Calculated properties

HSE06 gives a stack of SiO2 on the polar faces of 4H-SiC (model 2) (interface 2, the C face, (000-1), of 4H-SiC against SiO2) (remark: one small model of the interface; this method missed its lab check) a valence band offset (VBM of 4H-SiC less that of amorphous SiO2) of 2.72 eV and a conduction band offset (CBM of amorphous SiO2 less that of 4H-SiC) of 1.62 eV.